Simulation summary

DFT (r2SCAN) gives monoclinic AlScN$_2$ (space group No. 12) an enthalpy of formation of -1.67 eV per atom.

BEEF-vdW gives D019 WCo$_3$ (space group No. 194) (-3% biaxial strain in the (10-10) plane) a net magnetic moment μ of 0.22 μB/atom.

DFT (PBEsol) gives trigonal Al$_3$NP$_2$ (space group No. 156) a lowest optical-branch frequency at the BZ center (negative for an imaginary mode) of 86.74 cm^-1.

DFT (PBEsol) predicts that monoclinic In$_3$GaN$_2$As$_2$ (space group No. 8) has a θ$_D$^el of 299.4 K.